bare (110) face of tungsten, pentakis(dimethylamido)tantalum adsorbed on a full inhibitor layer of acetylacetone (enol) (bound by Hacac → C5H7O2* + ½ H2; 2.7 per nm²), 1.48 nm² cell / r2SCAN+rVV10 / minimum interatomic distance between Ta of the adsorbed molecule and H of the inhibitor layer 3.06 Å / h(Ta) of the precursor above the uppermost heavy atom of the unperturbed layer 3.7 Å / net Bader charge on the adsorbed molecule 0.02 e